DFT results

cinnabar (HgS) (P3221), +1.6% biaxial strain in the (11-20) plane, other dimensions held by PBEsol+D3 → lowest ω_opt(Γ) (< 0 if imaginary) 38.67 cm^-1
Y5Ta2O12 (C2/m, No. 12) by HSE06 (remark: doubtful: a missing or small moment may come from starting with too little spin, or none) → density of states within about 0.4 eV of the Fermi energy 0.053 states/eV per atom
Rb2PtSe2 (Immm) by r²SCAN → εs 8.6
B2PSb (I-42d, No. 122) by PET-OMAD-S (machine-learned potential) → compression modulus 135 GPa